Task: estimate the rev-vdW-DF2 with HSE06 band edges result for Ba on C's site in 4H-SiC (space group P63mc) (on the 2b site with 4 Si neighbours at a mean 1.88 Å, with the pure elements as reservoirs) (remark: not converged with the cell's size; not checked against measurements).
Answer: defect formation energy with E_F halfway between the VBM and CBM 12.09 eV and thermodynamically stable charge state at E_F = E_VBM + E_g/2 2 e

Q: What does DFT (r2SCAN) give for wolfram (space group Im-3m) (in compression along [110], other stresses relaxed)?
A: The transverse strain along [001] at 11.2% compressive strain is 6.2 %, the transverse strain along [001] at 12% compressive strain is 7.1 %, the transverse strain along [001] at 12.5% compressive strain is 7.9 %, the transverse strain along [001] at 13% compressive strain is 8.8 % and the transverse strain along [001] at 14% compressive strain is 11.1 %.

Q: What does ωB97X-D3(BJ) give for gaseous Rh(NH2)2⁻ (triplet, anion of: diamidorhodium) (remark: a ground state's spin is unsure)?
A: The Hirshfeld atomic charge of Rh is -0.10 e, the Hirshfeld q(NH2) per ligand is -0.45 e, the unpaired spin population on rhodium from Hirshfeld analysis is 1.74 and the Hirshfeld spin population ρ_s of each NH₂ ligand is 0.13.

Task: estimate the transition-state theory on HSE06-D3(BJ)//r2SCAN+rVV10 result for the reaction CoCp(CO)2 → Co(CO)2* + C5H5* (CoCp(CO)2 = dicarbonyl(cyclopentadienyl)cobalt) on amorphous Al2O3 surface bearing 7.2 OH groups per nm² (1.11 nm² cell, gas at 10 Pa) (remark: r2SCAN+rVV10 missed its lab check on sticking probabilities; a higher saddle may lie on the way; includes a surface proton's move; one patch of a glass that a learned potential made; other bonds change too; the saddle covers only part of the step; the slab has a lower form; with estimated vibrations).
Answer: log10 of the first-order rate constant for reaction of the adsorbed species, in s⁻¹, at 250 °C -6.5

Q: What does B3LYP-D4/C-PCM with no outer waters give for [Zr(H2NSO3)(OH)3(H2O)3](aq) (capped octahedral, singlet, ligand bound by 1 sulfuryl O; ligand, in any protonation state: sulfamate)?
A: The bond length from Zr to the ligand's sulfuryl O is 2.299 Å, the shortest Zr–O(hydroxo) bond distance is 2.016 Å, the length of the longest zirconium–hydroxide bond is 2.033 Å, the length of the shortest Zr–OH₂ bond is 2.335 Å and the longest Zr–water bond distance is 2.371 Å.

Q: What does ωB97M-V//r2SCAN+rVV10 give for EtOH adsorbed on a free monolayer of WSe2 (coverage 0.66 per nm², intact) (remark: not checked against measurements)?
A: The E_ads (negative for stable adsorption) is -0.33 eV.

Q: What does RPBE + transition-state theory with r2SCAN vibrations give for HfAl (space group Cmcm) (0.2 at.% excess Al) (remark: the same calculation in r2SCAN missed its lab check on diffusion in compounds; a lower path may exist)?
A: The diffusion activation energy Q in the a direction at 300 °C for net transport of entire formula units (not tracer diffusion) is 3.62 eV, the common logarithm of the a-axis net-transport diffusivity (not the tracer value) of whole formula units in cm²/s at 100 °C is -51.4, the common logarithm of the a-axis net-transport diffusivity (not the tracer value) of whole formula units in cm²/s at 300 °C is -34.6 and the common logarithm of the a-axis net-transport diffusivity (not the tracer value) of whole formula units in cm²/s at 400 °C is -29.8.

Q: What does TASK on r2SCAN geometries give for heavily magnesium-doped GaN (P63mc, 2.78% of the gallium replaced, 1.2×10²¹ dopant atoms/cm³) (periodic array of neutral dopants, at the undoped r2SCAN lattice, no spin-orbit coupling) (remark: the same calculation in HSE06 missed its lab check)?
A: The calculated energy gap change due to doping, between the band edges of host character is 0.041 eV.

Task: estimate the LAK result for Ba (space group Cmcm) (r2SCAN structure, axes a < c < b) (remark: the structure isn't fully relaxed; the lattice has imaginary phonons at 295 K in one or more functionals).
Answer: ballistic-limit conductance per cross-sectional area, current crossing the (111) plane 0.226 ×10¹⁵ S/m²

Q: What does optB88-vdW//r2SCAN+rVV10 give for the reaction C6H17N2Si* + H2 → SiMe2(NMe2)2 + H* at a full inhibitor layer of bis(dimethylamino)dimethylsilane (bound by SiMe2(NMe2)2 → SiC6H17N2* + ½ H2; 2.0 per nm²) on bare Mo(110) (1.54 nm² cell) (remark: r2SCAN+rVV10 missed its lab check on layers' densities and losses; a barrierless path may exist; a higher saddle may lie on the way)?
A: The energy of the transition state with respect to the separated reactants is -0.02 eV and the largest barrier from a minimum on the path itself is 1.02 eV.

Task: estimate the rev-vdW-DF2 on r2SCAN+rVV10 geometries result for the reaction Si-N + H2 → Si-H + H-N of one molecule with one Si-N bond in amorphous SiN:H network in which H makes up 20% of the atoms (Si44N62H26 cell) (lowest found in a search over such bonds) (remark: barely checked against measurements; the glass is a bond-switching model; probably about 0.2 eV too low, to judge by coupled cluster on molecules; the attacked bond doesn't fully break).
Answer: transition-state energy relative to the gas-phase molecule and pristine glass 1.29 eV

Q: What does r2SCAN+rVV10//rev-vdW-DF2 give for *SiCl2I2 → *SiClI2 + *Cl on t-WSi2(112) (tetragonal phase, Si-terminated) (remark: the same calculation in rev-vdW-DF2 missed its lab check; further bonds break past the saddle)?
A: The E_TS − E(gas-phase reactant) is -0.62 eV.